An ordered monolayer of the aminosilane C22H49NSi (O-H* + R-SiMe2(NMe2) → O-SiMe2R* + HNMe2, R = octadecyl) on SiO$_{2}$(0001) (α-quartz, 9.7 geminal SiOH/nm²) (surface density 3.25 molecules per nm², 2 in each cell) was studied in BEEF-vdW on rev-vdW-DF2 geometries (remark: not checked against measurements), where its reaction energy per molecule relative to the uncoated surface and gas-phase molecules (negative = favorable) equals -1.03 eV. An ordered monolayer of the sulfonic acid C18H38O3S (R-SO3H → RSO3* + H*, R = octadecyl, H* on a surface anion) on bare TiO$_{2}$(110) in the rutile structure (surface density 3.49 molecules per nm², 2 in each cell) was studied in optB88-vdW on rev-vdW-DF2 geometries (remark: not checked against measurements; sensitive to the slab's thickness), where its reaction energy per molecule relative to the uncoated surface and gas-phase molecules (negative = favorable) equals -4.04 eV.